Crystal  Symmetry  Theory  Average Bader volume of Ta [Å3]  Average Bader volume of V [Å3]  Average Bader volume of B [Å3]
orthorhombic TaVB2  Amm2  r2SCAN  12.7  9.3  9.3